orthorhombic Mo3N4W (Cmc21, No. 36), (041) facet
functional: r²SCAN
surface energy: 2.36 J/m²

monoclinic Bi8Ni4Pb4Tl (P21, No. 4), (100) facet, spin-paired calculation
functional: r²SCAN
surface energy: 0.14 J/m²

cubic NNi2Ta3W (Fd-3m, No. 227), (311) facet, spin-paired calculation
functional: GGA-PBEsol
surface energy: 3.27 J/m²

rhombohedral CFeO6SeTl (R3, No. 146), (0001) facet
functional: r2SCAN+U+rVV10
remark: may be polar
surface energy: 0.43 J/m²

TiTaFeCoAs2 (Pmm2), (111) surface, no spin
functional: r²SCAN
remark: may be polar
surface energy: 2.42 J/m²

KNbTe2 (P63/mmc), (10-12) surface
functional: r2SCAN+rVV10
surface energy: 0.52 J/m²

monoclinic Ag2AlCd2O12V3 (Cc, No. 9), (120) facet
functional: GGA-PBEsol
surface energy: 0.60 J/m²

TlAgCdTe2 (Pnma), (302) surface
functional: r2SCAN+rVV10
remark: perhaps lowered by a distortion
surface energy: 0.39 J/m²

orthorhombic AlAsGa5Sb5 (Pmm2, No. 25), (132) facet
functional: r2SCAN+rVV10
surface energy: 0.72 J/m²

orthorhombic Al3Ce2Ni4 (Cmce, No. 64), (021) facet, spin-paired calculation
functional: r²SCAN
surface energy: 1.44 J/m²

spinel CuIr2S4, (311) facet
functional: r2SCAN+rVV10
surface energy: 1.24 J/m²

Pt5Sn2 (P4/mmm), (112) surface
functional: r²SCAN
surface energy: 1.35 J/m²